| Formula | Case | Theory | Remark | Result |
|---|---|---|---|---|
| amorphous gallium zinc oxide with an atomic Ga:Zn ratio of 1:1 | Ga atom (neighbours O at 1.81, 1.82 and 1.88 Å; H at 1.60 Å; nearest metal Ga at 3.14 Å; 1.6 Å from the defect) at interstitial H (charge -1; as H on metal; nearest metals Ga at 1.6 Å, Zn at 1.7 Å, Zn at 2.7 Å, Ga at 2.7 Å and Ga at 3.2 Å) | HSE06 ΔSCF on r²SCAN geometries | not checked against measurements; a learned potential made the glass; usually not the lowest form at this charge; includes a lasting rearrangement of the glass; without the cell's charged background, about 0.2 eV higher per unit of positive charge | Ga 2p core-level binding energy shift relative to the Ga average in the defect-free film 0.18 eV |
| amorphous gallium zinc oxide with an atomic Ga:Zn ratio of 5:1 | Ga atom (neighbours O at 1.85, 1.89, 1.91 and 1.93 Å; nearest metal Ga at 3.05 Å; 3.97 Å from the defect) at an O vacancy (charge +2; the missing O was bonded to 3 Ga; nearest metals Ga at 1.9 Å, Ga at 2.8 Å, Ga at 2.9 Å, Ga at 3.1 Å and Ga at 3.6 Å) | HSE06 ΔSCF on r²SCAN geometries | not checked against measurements; a learned potential made the glass; includes a lasting rearrangement of the glass; without the cell's charged background, about 0.2 eV higher per unit of positive charge | Ga 2p core-level binding energy shift relative to the Ga average in the defect-free film 0.76 eV |
| amorphous multicomponent oxide with In, Ga and Zn cations in a mole ratio of 2:3:1 | metal with a share of the trapped electrons at an O vacancy (charge 0) | LAK ΔSCF on r²SCAN geometries | not checked against measurements; a learned potential made the glass; some sites include a lasting rearrangement of the glass | average Ga 2p binding energy shift for 32 sites occupied by Ga, with respect to the Ga average in the defect-free film -0.39 eV; lowest Ga 2p binding energy shift among 32 Ga sites with respect to the Ga average in the defect-free film -1.12 eV; highest Ga 2p core-level shift among 32 Ga sites, relative to the mean Ga 2p binding energy of the defect-free film 0.12 eV; 1σ width of the Ga 2p core-level shift (CLS) distribution for the 32 sites where that species is Ga 0.31 eV; mean Ga 2p core-level binding-energy shift over the 29 sites bonded to 3 O (relative to the Ga mean in the defect-free film) -0.38 eV; mean Ga 2p core-level binding-energy shift over the 3 sites bonded to 4 O (relative to the Ga mean in the defect-free film) -0.50 eV |
| amorphous gallium zinc oxide with an atomic Ga:Zn ratio of 2:1 | Ga atom (with a share of the trapped electrons; neighbours O at 1.90, 1.92 and 1.97 Å; nearest metal Ga at 2.52 Å; 4.04 Å from the defect) at interstitial H (charge -1; as a hydroxyl; nearest metals Zn at 2.3 Å, Ga at 2.5 Å, Ga at 3.1 Å, Zn at 3.4 Å and Ga at 3.4 Å) | LAK ΔSCF on r²SCAN geometries | not checked against measurements; a learned potential made the glass; metals trap two of the electrons; without the cell's charged background, about 0.2 eV higher per unit of positive charge | Ga 2p core-level binding energy shift relative to the Ga average in the defect-free film -0.47 eV |
| amorphous multicomponent oxide with In, Ga and Zn cations in a mole ratio of 1:3:6 | Ga atom (neighbours O at 1.79, 1.90, 1.91 and 1.94 Å; nearest metal Ga at 2.81 Å; 2.4 Å from the defect) at an O vacancy (charge +2; the missing O was bonded to 1 Ga and 2 Zn; nearest metals Zn at 1.8 Å, Ga at 2.4 Å, Zn at 2.5 Å, Zn at 2.7 Å and Ga at 2.8 Å) | HSE06 ΔSCF on r²SCAN geometries | not checked against measurements; a learned potential made the glass; includes a lasting rearrangement of the glass; without the cell's charged background, about 0.2 eV higher per unit of positive charge | Ga 2p core-level binding energy shift relative to the Ga average in the defect-free film 0.77 eV |
| amorphous In-Ga oxide (In:Ga = 1:1) | Ga atom (neighbours O at 1.86, 1.87, 2.00 and 2.03 Å; H at 1.65 Å; nearest metal In at 3.05 Å; 1.65 Å from the defect) at an O vacancy holding one H (charge +1; as H on metal; the missing O was bonded to 1 In and 2 Ga; nearest metals Ga at 1.9 Å, In at 2.2 Å, Ga at 2.4 Å, Ga at 2.9 Å and Ga at 3.5 Å) | HSE06 ΔSCF on r²SCAN geometries | not checked against measurements; a learned potential made the glass; without the cell's charged background, about 0.2 eV higher per unit of positive charge | Ga 2p core-level binding energy shift relative to the Ga average in the defect-free film 0.21 eV |
| glassy Ga2O3 | Ga atom (neighbours O at 1.85, 1.87, 1.87 and 1.90 Å; nearest metal Ga at 2.97 Å; 2.41 Å from the defect) at interstitial H (charge +1; as a hydroxyl; nearest metals Ga at 2.4 Å, Ga at 2.7 Å, Ga at 3.1 Å, Ga at 3.3 Å and Ga at 3.3 Å) | LAK ΔSCF on r²SCAN geometries | not checked against measurements; a learned potential made the glass; without the cell's charged background, about 0.2 eV higher per unit of positive charge | Ga 2p core-level binding energy shift relative to the Ga average in the defect-free film 0.72 eV |
| amorphous In-Ga-Zn oxide (In:Ga:Zn = 1:4:1) | Ga atom (with a share of the trapped electrons; neighbours O at 1.89, 1.90 and 1.93 Å; nearest metal In at 2.76 Å; 2.39 Å from the defect) at interstitial H (charge -1; as a hydroxyl; nearest metals Ga at 2.4 Å, Zn at 2.4 Å, Ga at 2.5 Å, Ga at 2.5 Å and In at 2.8 Å) | HSE06 ΔSCF on r²SCAN geometries | not checked against measurements; a learned potential made the glass; metals trap two of the electrons, and in HSE06 such forms are almost never as stable as charge +1; without the cell's charged background, about 0.2 eV higher per unit of positive charge | Ga 2p core-level binding energy shift relative to the Ga average in the defect-free film -0.35 eV |